Compound & Space group & System & Method & Remark & Result \\
\hline
Mg-doped GaP (F-43m, 3.9×10²⁰ cm⁻³, 1.56% of Ga sites substituted) & - & neutral dopants arranged periodically, fixed undoped r2SCAN cell, without spin-orbit interaction & LAK on r2SCAN geometries & the same calculation in HSE06 missed its lab check & hole optical effective mass 0.503 m_e; bare plasma frequency ω$_p$ 1.03 eV \\
α-cristobalite SiO$_2$(101) surface with 2.4 OSi(CH3)3 and 2.4 OH groups per nm² & - & Cl atom (bonded to Sn; Cl-Sn 2.34 Å) of intact adsorbed SnCl4, adsorbate coverage of 0.61 per nm² & r2SCAN on r2SCAN+rVV10 geometries & one of several forms of this termination & Bader effective charge of chlorine in the ground state -0.55 e; Bader charge of Cl with the core hole (hole charge included) 0.11 e; extra electrons in the adsorbate's Bader volumes with the core hole relative to the ground state (overestimate of charge transfer) 0.10 \\
reaction Ni(tmeda)Cl2* → NiCl2* + tmeda* on Al/Ni-terminated NiAl(110) precovered with 3.0 CH3CH(CH2)CH3 per nm² & - & 1.64 nm² cell, tmeda: tetramethylethylenediamine & optB88-vdW//rev-vdW-DF2 & the same calculation in rev-vdW-DF2 missed its lab check on clean surfaces' barriers; the path may rise further; only an estimate, as no saddle converged & energy barrier for the surface reaction from the adsorbed initial state 0.67 eV \\
additional rhodium atom in the amorphous SrTiO$_3$ matrix & - & q = 0, ensemble mean over amorphous models, lowest-energy site in each & PBEsol on r2SCAN geometries & not checked against measurements; a learned potential made the glass & solution energy relative to bulk Rh 2.67 eV; E$_{sol}$ vs. isolated Rh atom -4.00 eV \\
shorted metal-ferroelectric-metal structure of Pca2_1 Hf$_{0.5}$Zr$_{0.5}$O$_2$(001) with Mo(110) as top and bottom electrodes & - & 8 cation planes thick, ordered alloy, bcc Mo strained to fit the film, abrupt single-domain model, polarization counted from cubic fluorite, with V in place of all the outermost cations and 1/2 O added for each outermost cation at its top interface & LDA on r2SCAN+rVV10 geometries & not checked against measurements & energy asymmetry between the polar states, E(P$_{up}$) − E(P$_{down}$) -0.81 J m⁻² \\
MoSi2 & I4/mmm & cleavage through a sheet of Si on Mo sites in the (001) plane, C11b structure, 2.44 Si per nm² or 1 per 4 primitive cells of the plane, neutral cell, cut between atomic planes 1.33 Å apart, with Si outermost on both sides & r2SCAN+rVV10 on r2SCAN geometries & not checked against measurements & change in unrelaxed cleavage energy per Si atom with respect to the pristine crystal -2.52 eV; peak cohesive stress in unrelaxed cleavage, approximated by the stress at r2SCAN's peak-stress opening 29.6 GPa; relative change in maximum cleavage stress with respect to the pristine crystal, estimated at the separation where the r²SCAN traction peaks -18.6 % \\
HfF$_4$ in amorphous form & - & ligand transfer F* + SiCl3(CH3) → Cl* + SiFCl2(CH3), which hands Cl to a top Hf atom (originally bonded to 6 F), 1.39 nm² surface cell & r2SCAN+rVV10 & one site of one small amorphous model & new Cl–Hf bond length in the product 2.32 Å \\
YCoGe$_2$ & Cmcm, no. 63 & (100)-oriented single crystal, current direction [001], completely diffuse boundary scattering at the surfaces & r2SCAN + a Boltzmann size-effect model & not checked against measurements; its bulk resistivity comes from a calculation that missed its lab check & ρ$_{film}$ (5 nm, 295 K) 21.9 μΩ·cm; ρ$_{film}$ (10 nm, 295 K) 18.2 μΩ·cm; ρ$_{film}$ (20 nm, 295 K) 16.1 μΩ·cm \\
amorphous InGaZnO$_4$ with a surface OH density of 6.9 nm⁻² & - & band of the wag of SiH2 bonded to two O (one mode per cell) at the reacting site after the step O-SiH2(NHtBu)* + H2O → O-SiH2(OH)* + tBuNH2 (earlier: SiH2(NHtBu)2 binds at O-H and loses NHtBu as tBuNH2), cell area 1.2 nm² & r2SCAN+rVV10 & such values missed their lab check in r2SCAN+rVV10; one small patch, and a learned potential made the glass; the product may have lower forms & wave number (harmonic) 935 cm-1; ν̃_harm with H replaced by ²H 718 cm-1 \\
a shorted capacitor of polar (Pca21) Hf0.5Zr0.5O2 (111) between Rh(111) electrodes & - & 6 cation planes thick, ordered alloy, fcc Rh strained to fit the film, abrupt single-domain model, polarization counted from cubic fluorite, with 1/2 O added for each outermost cation at its top interface, polarized away from the top interface & r2SCAN+rVV10 & not checked against measurements & out-of-plane zero-field polarization of the structure at the film center, relative to cubic fluorite 26.3 μC cm⁻²; D-field in the middle of the film 25.0 μC cm⁻²; perpendicular strain ε$_⊥$ at the centre of the film, measured from bulk with the same in-plane lattice 0.1 %; average out-of-plane polar displacement of cations relative to anions in the bulk 0.17 Å \\
a-InGaZnO (In:Ga:Zn = 1:1:2) & - & Zn atom (bonded to 4 O; 3.51 Å from the defect) at an O vacancy (charge 0; the missing O was bonded to 2 In and 2 Zn; nearest metals Zn at 1.6 Å, In at 1.9 Å, In at 2.4 Å, Zn at 2.6 Å and Ga at 3.3 Å) & DFT (r2SCAN) & not checked against measurements; a learned potential made the glass; with the core hole its sign may differ & initial-state zinc 1s core-electron binding energy minus its mean value in the film without defects -0.54 eV; initial-state Zn 1s core-level binding energy shift relative to the same atom in the defect-free structure 0.01 eV \\
zincblende boron nitride & - & S on the N site complexed with a B vacancy (SN–VB), charge +1, spin 1/2, about Cs symmetry, nucleus: N with 3 B at 1.53 to 1.55 Å, with the most spin, mean of 2 alike & hybrid DFT (HSE06) & may be spin-contaminated & smallest-magnitude principal value of the ¹⁴N hyperfine tensor 13.0 MHz; intermediate-magnitude principal value of the ¹⁴N hyperfine tensor 14.7 MHz; ¹⁴N HFC tensor principal value of greatest magnitude 113 MHz; core-polarization correction to the ¹⁴N Fermi-contact hyperfine coupling -32.9 MHz \\
CHCHCCHC* dissociation into CHCCHC* and CH* on Ir(100) & - & - & r2SCAN+rVV10//rev-vdW-DF2 & the same calculation in rev-vdW-DF2 missed its lab check & energy barrier for the surface reaction from the adsorbed initial state 1.28 eV \\
monoclinic gallium sesquioxide & - & Be on the Ga site complexed with Zr on the Ga site (BeGa–ZrGa), q = 0, at one 4-coordinate Ga site and one 6-coordinate Ga site, point group C1 & PBEsol at r2SCAN's lattice & - & average distance between the defect Be atom and 2 neighboring O atoms 1.653 Å \\
a-InGaZnO (In:Ga:Zn = 3:2:1) & - & O atom (neighbours In at 2.06 Å (which has 6 O), In at 2.13 Å (5 O), Zn at 2.14 Å (5 O), In at 2.37 Å (4 O); 3.51 Å from the defect) at an O vacancy holding one H (charge -1; as H on metal; the missing O was bonded to 2 In, 1 Ga and 1 Zn; nearest metals Ga at 1.6 Å, In at 2.1 Å, In at 2.2 Å, Zn at 2.9 Å and Zn at 3.0 Å) & r2SCAN ΔSCF & not checked against measurements; a learned potential made the glass; it may ionize in a larger cell; metals trap two of the electrons, and in HSE06 such forms are almost never as stable as charge +1; without the cell's charged background, about 0.2 eV higher per unit of positive charge & O 1s core-level shift (CLS) from the mean O binding energy in the pristine film -0.78 eV \\
the second transition state in the aqueous cleavage of the Si-Si bond of Si(OH)3-Si(GeH3)3 (a cluster model of SiGe) by HF & - & 3 further explicit waters, etchant at 1 mol/L, associative path; at this point: Si-Si breaks & B3LYP-D4/C-PCM & - & distance between the central Si and the leaving Si 3.151 Å; imaginary frequency (absolute value) 44 cm-1 \\
the reaction Al(acac)(CH3)2* → Al(acac)(CH3)* + CH3* on Al/Cu-terminated θ-CuAl2(101) & - & acac: acetylacetonate & harmonic transition-state theory on RPBE//rev-vdW-DF2 & - & log10 of the reverse rate coefficient in s⁻¹ per surface site at 300 °C, for unit coverages of the reacting species 1.6; log₁₀ of the surface reaction probability per collision from the gas phase at 300 °C -19.7 \\
rutile germanium(IV) oxide & - & N on the O site complexed with N on the O site (NO–NO), charge 0, spin 1, about C2h symmetry, nucleus: N with 3 Ge at 1.91 to 1.94 Å, part of the defect and with the most spin, mean of 2 alike & PBEsol on HSE06 geometries & - & isotropic hyperfine parameter A$_{iso}$ of ¹⁴N 11.8 MHz; axial part b of the ¹⁴N hyperfine interaction (A∥ = a$_{iso}$ + 2b) 18.6 MHz; ¹⁴N NQCC 2.90 MHz; net spin within the atom's Voronoi cell 0.786 electrons \\
B-doped Σ5 (001) twist grain boundary of fcc Cu & - & at interstitial sites, 1.56 atoms nm⁻² of solute & DFT (r2SCAN) & the solute changed the boundary's structure & nearest-neighbour B–Cu spacing (minimum) 2.12 Å; Bader partial charge on the B solute -0.39 e; normal expansion relative to the clean grain boundary 0.05 Å \\
wurtzite AlN with Hf on 6.25% of the cation sites and compensating vacancies on 2.08% of the cation sites & - & (0001) film at +2% biaxial strain, one quasi-random Al44Hf3N48 cell, lowest unconstrained path found for polarization reversal in 48 formula units & DFT (r2SCAN) & not checked against measurements & switching barrier E$_b$ 67.4 meV per formula unit \\
surface-fluorinated bixbyite In$_2$O$_3$(111) (F coverage: 3.4 atoms/nm²) & - & reaction In(NH2)* + 2 F* → In vacancy + InF2(NH2)(g) at a top In atom (originally bonded to 3 O and 3 F), 1.78 nm² surface cell & RPBE//r2SCAN+rVV10 & not checked against measurements & desorption energy (E$_{des}$) of the etch product 3.59 eV \\
the transition state of the gas-phase protolysis IrF6 + (CH3)2NNH2 → Ir(CH3N(CH3)NH)F5 + HF & - & doublet path & ωB97X-D3(BJ) & - & length of the breaking Ir–F bond 2.10 Å; order of the breaking iridium-fluorine bond from Mayer analysis 0.51; length of the breaking H–N bond 1.15 Å; order of the breaking hydrogen-nitrogen bond from Mayer analysis 0.63; length of the forming Ir–N bond 2.18 Å; Mayer's bond order for the nascent iridium-nitrogen bond 0.49 \\
adsorbate-free Al(111) & - & O atom (bonded to Ru) of intact adsorbed RuO4, adsorbate coverage of 0.91 per nm² & r2SCAN ΔSCF on r2SCAN+rVV10 geometries & not checked against measurements; at best metastable, as a reacted form is lower & O 1s BE shift, initial-state part (adsorbate-free surface WF added, reference: O bonded to Ru in gas-phase RuO$_4$) -2.30 eV \\
wurtzite aluminium nitride & P6$_3$mc, no. 186 & S on the N site complexed with Ti on the Al site (SN–TiAl), charge +1, spin 1/2, about Cs symmetry, nucleus: N with 3 Al at 1.86 to 1.88 Å and 1 Ti at 1.99 Å, 1.99 Å from the atom with the most spin, mean of 2 alike & hybrid DFT (HSE06) & - & local p-channel spin population (PAW-sphere projection) 0.005 electrons \\
Al$_2$SbAs & P$\bar{4}$m2, no. 115 & Mn interstitial (Mn$_\text{i}$), ordered phase of the alloy & DD-RSH-CAM & - & minimum Mn–Al interatomic distance in charge state +2 2.80 Å; minimum Mn–Al interatomic distance in charge state +1 2.80 Å \\
substitutional Cl at the O site in a-InGaZnO with In:Ga:Zn = 1:3:2 & - & mean of the values at the individual sites & HSE06 + transition-state theory with r2SCAN prefactors & a learned potential made the glass; not checked against measurements; a lower hop is often missed; one hop doesn't show how mobile it is & log₁₀ of the minimum-barrier Cl site-to-site hop rate (per s), charge +1, at 100 °C -5.9; log₁₀ of the minimum-barrier Cl site-to-site hop rate (per s), charge +1, at 250 °C -0.5; log₁₀ of the minimum-barrier Cl site-to-site hop rate (per s), charge +1, at 400 °C 2.5 \\
missing O atom near the interface of noncrystalline SiO$_2$ with the β-Ga$_2$O$_3$(010) surface & - & 0.8 Å into the β-Ga2O3 from interface 1, at a site bonded to 2 Ga + 1 Si & hybrid DFT (HSE06) & one site in one model & net spin moment, q = 0 0.00 μ_B; shortest distance between neighboring atoms across the vacancy, Si-Ga, charge state 0 2.50 Å \\
HNMe2 adsorbed on bare tetragonal SrTiO3(001), SrO-ended & - & molecular adsorbate, areal density 0.83 nm⁻² & r2SCAN+rVV10 & the real surface's reconstruction is left out & distortion energy of the surface on adsorption 0.05 eV; adsorbate preparation energy 0.03 eV; interaction energy (E$_{int}$) of the distorted fragments, adsorbate and surface -0.94 eV; E$_c$^nl contribution to E$_{ads}$ -0.22 eV \\
interstitial Al inside the layer in free-standing monolayer 2H-MoSe2 & - & - & dielectric-dependent range-separated hybrid r2SCAN & its charges may be different centres & stable charge state, max. 1 e; minimum stable defect charge q$_{min}$ -1 e \\
tetragonal (P42/nmc) Hf0.5Zr0.5O2 with La on 12.5% of the cation sites and compensating vacancies on 3.12% of the O sites & - & clamped to the polar phase's (001) plane at -2% biaxial strain, in its own lowest orientation, one quasi-random Hf14Zr14La4O62 cell & DFT (r2SCAN) & the same calculation in r2SCAN+rVV10 missed its lab check; the tetragonal cell is distorted, and is tetragonal only on average & total energy referenced to the monoclinic film -28.0 meV per formula unit \\
amorphous oxide of In and Zn in the atomic ratio 1:1 & - & O atom (bonded to 4 In at 2.09 to 2.33 Å), melt-quench model no. 7, without defects & HSE06 on r2SCAN geometries & such values missed their lab check; a learned potential made the glass & ¹⁷O quadrupolar coupling constant C_Q -1.68 MHz \\
α-aluminum(III) oxide & - & C on the Al site complexed with Ca on the Al site (CAl–CaAl), charge -3, spin 1/2, about C1 symmetry, nucleus: O with 3 Al at 1.75 to 1.83 Å, 2.4 Å from the atom with the most spin & PBEsol on HSE06 geometries & - & isotropic hyperfine interaction with the oxygen-17 nucleus -53.2 MHz; electron–nuclear dipolar coupling constant T for ¹⁷O (A∥ = A$_{iso}$ + 2T) -11.4 MHz; ¹⁷O quadrupolar coupling constant C$_Q$ 3.05 MHz; net spin within the atom's Voronoi cell 0.073 electrons \\